First-principles data

## Ca$_{2}$ZrO$_{2}$Se$_{2}$ in No. 139
SevenNet-0 (machine-learned potential) results
elastic constant C$_{44}$: 26.98 GPa
isotropic Poisson ratio (VRH): 0.275
longitudinal sound speed in the polycrystalline material: 5.641 km s⁻¹
transverse wave speed c$_{T}$ in a polycrystalline solid: 3.141 km s⁻¹
Debye temperature derived from elastic moduli: 386.8 K

## MgPd5Al2 in I4/mmm
EAM (force field) results
remark: doubtful: it relaxed to a cell whose proportions differ from the given one's by over 8%
elastic constant C$_{44}$: 53.64 GPa
isotropic Poisson ratio (VRH): 0.377
longitudinal sound speed in the polycrystalline material: 4.859 km s⁻¹
transverse wave speed c$_{T}$ in a polycrystalline solid: 2.158 km s⁻¹
Debye temperature derived from elastic moduli: 289.3 K

## ZnBi$_{2}$PbO$_{6}$ in No. 146
MACE-MPA-0 (machine-learned potential) results
elastic constant C$_{44}$: 15.86 GPa
isotropic Poisson ratio (VRH): 0.405
longitudinal sound speed in the polycrystalline material: 3.106 km s⁻¹
transverse wave speed c$_{T}$ in a polycrystalline solid: 1.242 km s⁻¹
Debye temperature derived from elastic moduli: 170.4 K

## Zr$_{2}$SnSe$_{6}$ in No. 162
BEEF-vdW results
elastic constant C$_{44}$: 2.65 GPa
isotropic Poisson ratio (VRH): 0.272

## Sc$_{4}$ZrCd$_{5}$ in No. 123
MACE-MPA-0 (machine-learned potential) results
elastic constant C$_{44}$: 60.52 GPa
isotropic Poisson ratio (VRH): 0.305
longitudinal sound speed in the polycrystalline material: 4.288 km s⁻¹
transverse wave speed c$_{T}$ in a polycrystalline solid: 2.273 km s⁻¹
Debye temperature derived from elastic moduli: 269.0 K

## Al$_{3}$NP$_{2}$ in No. 156, on the lattice of Ga3NP2
GGA-PBEsol results
elastic constant C$_{44}$: 42.87 GPa
isotropic Poisson ratio (VRH): 0.297
longitudinal sound speed in the polycrystalline material: 7.875 km s⁻¹
transverse wave speed c$_{T}$ in a polycrystalline solid: 4.235 km s⁻¹
Debye temperature derived from elastic moduli: 546.5 K

## ScCo$_{2}$TaO$_{6}$ in No. 146
PET-OMat-S (machine-learned potential) results
elastic constant C$_{44}$: 71.44 GPa
isotropic Poisson ratio (VRH): 0.319
longitudinal sound speed in the polycrystalline material: 6.382 km s⁻¹
transverse wave speed c$_{T}$ in a polycrystalline solid: 3.289 km s⁻¹
Debye temperature derived from elastic moduli: 487.9 K

## CdGa$_{2}$SnAs$_{4}$ in No. 121
GGA-PBEsol results
elastic constant C$_{44}$: 40.71 GPa
isotropic Poisson ratio (VRH): 0.286
longitudinal sound speed in the polycrystalline material: 4.346 km s⁻¹
transverse wave speed c$_{T}$ in a polycrystalline solid: 2.380 km s⁻¹
Debye temperature derived from elastic moduli: 268.9 K

## Bi$_{3}$InTe$_{6}$ in No. 160
PET-OMAD-S+D3(BJ) (machine-learned potential) results
elastic constant C$_{44}$: 26.78 GPa
isotropic Poisson ratio (VRH): 0.316

## V4GaB in P4/mcc
PET-OMAD-S (machine-learned potential) results
elastic constant C$_{44}$: 143.9 GPa
isotropic Poisson ratio (VRH): 0.262
longitudinal sound speed in the polycrystalline material: 7.085 km s⁻¹
transverse wave speed c$_{T}$ in a polycrystalline solid: 4.025 km s⁻¹
Debye temperature derived from elastic moduli: 582.8 K

## Ru$_{2}$Ni$_{9}$As in No. 123
PET-OMat-S (machine-learned potential) results
elastic constant C$_{44}$: 87.96 GPa
isotropic Poisson ratio (VRH): 0.343
longitudinal sound speed in the polycrystalline material: 5.390 km s⁻¹
transverse wave speed c$_{T}$ in a polycrystalline solid: 2.635 km s⁻¹
Debye temperature derived from elastic moduli: 389.2 K

## Mg$_{6}$NiGa$_{2}$ in No. 189
SevenNet-l3i5 (machine-learned potential) results
elastic constant C$_{44}$: 18.34 GPa
isotropic Poisson ratio (VRH): 0.360
longitudinal sound speed in the polycrystalline material: 4.649 km s⁻¹
transverse wave speed c$_{T}$ in a polycrystalline solid: 2.177 km s⁻¹
Debye temperature derived from elastic moduli: 273.7 K

## VIr$_{3}$ in No. 221, at 2 GPa
HISS+SOC results
elastic constant C$_{44}$: 324.4 GPa
isotropic Poisson ratio (VRH): 0.222
longitudinal sound speed in the polycrystalline material: 6.212 km s⁻¹
transverse wave speed c$_{T}$ in a polycrystalline solid: 3.716 km s⁻¹
Debye temperature derived from elastic moduli: 515.3 K

## Sr2BiI in R-3m
MACE-MPA-0 (machine-learned potential) results
elastic constant C$_{44}$: 12.25 GPa
isotropic Poisson ratio (VRH): 0.218
longitudinal sound speed in the polycrystalline material: 2.602 km s⁻¹
transverse wave speed c$_{T}$ in a polycrystalline solid: 1.563 km s⁻¹
Debye temperature derived from elastic moduli: 148.7 K

## NbAu$_{2}$ in No. 191
MACE-MPA-0 (machine-learned potential) results
elastic constant C$_{44}$: 39.87 GPa
isotropic Poisson ratio (VRH): 0.355
longitudinal sound speed in the polycrystalline material: 4.242 km s⁻¹
transverse wave speed c$_{T}$ in a polycrystalline solid: 2.012 km s⁻¹
Debye temperature derived from elastic moduli: 259.5 K

## Cs2Sr2PAs in P4mm
PET-OMAD-S (machine-learned potential) results
elastic constant C$_{44}$: 3.99 GPa
isotropic Poisson ratio (VRH): 0.311
longitudinal sound speed in the polycrystalline material: 2.780 km s⁻¹
transverse wave speed c$_{T}$ in a polycrystalline solid: 1.457 km s⁻¹
Debye temperature derived from elastic moduli: 143.6 K

## Ba$_{2}$HfGeO$_{6}$ in No. 123
SevenNet-l3i5 (machine-learned potential) results
elastic constant C$_{44}$: 106.5 GPa
isotropic Poisson ratio (VRH): 0.229
longitudinal sound speed in the polycrystalline material: 6.170 km s⁻¹
transverse wave speed c$_{T}$ in a polycrystalline solid: 3.659 km s⁻¹
Debye temperature derived from elastic moduli: 503.4 K

## MgHg$_{3}$STe$_{3}$ in No. 160
GGA-PBEsol results
elastic constant C$_{44}$: 10.38 GPa
isotropic Poisson ratio (VRH): 0.368
longitudinal sound speed in the polycrystalline material: 2.949 km s⁻¹
transverse wave speed c$_{T}$ in a polycrystalline solid: 1.347 km s⁻¹
Debye temperature derived from elastic moduli: 142.4 K

## RuNi$_{5}$Cu$_{2}$ in No. 187
PET-OMat-S (machine-learned potential) results
elastic constant C$_{44}$: 56.77 GPa
isotropic Poisson ratio (VRH): 0.336
longitudinal sound speed in the polycrystalline material: 5.561 km s⁻¹
transverse wave speed c$_{T}$ in a polycrystalline solid: 2.761 km s⁻¹
Debye temperature derived from elastic moduli: 407.8 K

## MnPb$_{2}$ in No. 140
r²SCAN results
remark: not the ground state; doubtful
elastic constant C$_{44}$: 20.08 GPa
highest Γ-point phonon frequency of the simulation cell: 171.3 1/cm
μ$_{orb}$ of the most magnetic element: 0.047 Bohr magnetons
isotropic Poisson ratio (VRH): 0.310
longitudinal sound speed in the polycrystalline material: 2.649 km s⁻¹
transverse wave speed c$_{T}$ in a polycrystalline solid: 1.389 km s⁻¹

## VS$_{2}$H in No. 160, on the lattice of NbS2H
DFT-LDA results
remark: doubtful: the result may have an error that comes from the set-up or the analysis
elastic constant C$_{44}$: 16.67 GPa

## CdAl2B6 in P6/mmm
PET-OMAD-S (machine-learned potential) results
elastic constant C$_{44}$: 3.05 GPa
isotropic Poisson ratio (VRH): 0.342

## YRh2Al2 in I4/mmm, on the lattice of YCo2Al2
MACE-MPA-0 (machine-learned potential) results
elastic constant C$_{44}$: 37.12 GPa
isotropic Poisson ratio (VRH): 0.421
longitudinal sound speed in the polycrystalline material: 5.900 km s⁻¹
transverse wave speed c$_{T}$ in a polycrystalline solid: 2.184 km s⁻¹
Debye temperature derived from elastic moduli: 292.3 K

## Zr$_{4}$VGe$_{3}$ in No. 140
PET-OMat-S (machine-learned potential) results
elastic constant C$_{44}$: 31.24 GPa
isotropic Poisson ratio (VRH): 0.312
longitudinal sound speed in the polycrystalline material: 5.255 km s⁻¹
transverse wave speed c$_{T}$ in a polycrystalline solid: 2.745 km s⁻¹
Debye temperature derived from elastic moduli: 346.1 K

## NbWMo$_{6}$ in No. 123
PET-OMat-S (machine-learned potential) results
elastic constant C$_{44}$: 90.46 GPa
isotropic Poisson ratio (VRH): 0.308
longitudinal sound speed in the polycrystalline material: 5.945 km s⁻¹
transverse wave speed c$_{T}$ in a polycrystalline solid: 3.131 km s⁻¹
Debye temperature derived from elastic moduli: 412.7 K

## PtCu15 in P-6m2
SevenNet-0 (machine-learned potential) results
elastic constant C$_{44}$: 38.23 GPa
isotropic Poisson ratio (VRH): 0.367
longitudinal sound speed in the polycrystalline material: 4.550 km s⁻¹
transverse wave speed c$_{T}$ in a polycrystalline solid: 2.088 km s⁻¹
Debye temperature derived from elastic moduli: 305.1 K

## Cd$_{4}$ZnS$_{5}$ in No. 119
Stillinger-Weber (force field) results
elastic constant C$_{44}$: 37.37 GPa
isotropic Poisson ratio (VRH): 0.262
longitudinal sound speed in the polycrystalline material: 4.934 km s⁻¹
transverse wave speed c$_{T}$ in a polycrystalline solid: 2.802 km s⁻¹
Debye temperature derived from elastic moduli: 322.8 K

## LaFe$_{2}$Ga in No. 194
GGA-PBEsol results
elastic constant C$_{44}$: 21.63 GPa
isotropic Poisson ratio (VRH): 0.338
longitudinal sound speed in the polycrystalline material: 4.489 km s⁻¹
transverse wave speed c$_{T}$ in a polycrystalline solid: 2.221 km s⁻¹
Debye temperature derived from elastic moduli: 281.1 K

## WAu$_{7}$ in No. 139
EAM (force field) results
remark: doubtful: it relaxed to a cell whose proportions differ from the given one's by over 8%
elastic constant C$_{44}$: 44.98 GPa
isotropic Poisson ratio (VRH): 0.420
longitudinal sound speed in the polycrystalline material: 3.261 km s⁻¹
transverse wave speed c$_{T}$ in a polycrystalline solid: 1.208 km s⁻¹
Debye temperature derived from elastic moduli: 158.1 K

## TiAg5 in P4/mmm
MACE-MPA-0 (machine-learned potential) results
elastic constant C$_{44}$: 42.71 GPa
isotropic Poisson ratio (VRH): 0.365
longitudinal sound speed in the polycrystalline material: 3.642 km s⁻¹
transverse wave speed c$_{T}$ in a polycrystalline solid: 1.679 km s⁻¹
Debye temperature derived from elastic moduli: 215.6 K

## Lu4ZrAg5 in P4/mmm
PET-OMat-S (machine-learned potential) results
elastic constant C$_{44}$: 37.04 GPa
isotropic Poisson ratio (VRH): 0.343
longitudinal sound speed in the polycrystalline material: 3.326 km s⁻¹
transverse wave speed c$_{T}$ in a polycrystalline solid: 1.627 km s⁻¹
Debye temperature derived from elastic moduli: 194.0 K

## ZrTi$_{2}$Mo in No. 123
PET-MAD-S 1.6 (machine-learned potential) results
elastic constant C$_{44}$: 20.92 GPa
isotropic Poisson ratio (VRH): 0.392
longitudinal sound speed in the polycrystalline material: 4.753 km s⁻¹
transverse wave speed c$_{T}$ in a polycrystalline solid: 2.006 km s⁻¹
Debye temperature derived from elastic moduli: 256.4 K